We ran DFT (LDA) on a neutral Sn-on-Pt antisite in Sn2Pt2S7Te in Cm (24-atom cell, from the pure elements) (remark: doubtful: it includes the strain energy of another functional's geometry) and found that its defect formation energy is 0.0 eV.

When a neutral nickel antisite on the iron site (Ni_Fe) (site 2 of 2) in FeNi2Pt in I4/mmm (48-atom supercell, referenced to the pure elements) is calculated with MACE-MPA-0 (machine-learned potential), the defect formation energy is 0.4 eV.

When neutral interstitial yttrium (Y_i) in MgNY3 in Pm-3m (40-atom supercell, referenced to the pure elements) is calculated with DFT-PBEsol, the defect formation energy is 4.0 eV.

When a neutral Al-on-In antisite (site 2 of 4) in In2Al2N3As in Pm (32-atom cell, from the pure elements) is calculated with MS0 (remark: doubtful: it includes the strain energy of another functional's geometry), the defect formation energy is -2.3 eV.

When a neutral Zn vacancy in Cd3ZnSe3Te in Pmm2 (32-atom cell, from the pure elements) is calculated with r2SCAN+rVV10 (remark: doubtful: it includes the strain energy of another functional's geometry), the defect formation energy is 3.1 eV.

We ran DFT-r2SCAN on a neutral Mn-on-La antisite in La2MnIr3Si4 in P-4m2 (30-atom cell, from the pure elements) and found that its defect formation energy is 3.1 eV.

We ran DFT-r2SCAN on the neutral titanium vacancy (V_Ti) in SiTi in Cmmm (32-atom simulation cell, Ti-rich chemical potentials) and found that its defect formation energy is 1.5 eV.

We ran DFT-r2SCAN on a neutral O vacancy (site 3 of 3) in CaSe2O5 in C2/c (32-atom cell, from the pure elements) and found that its defect formation energy is 2.3 eV.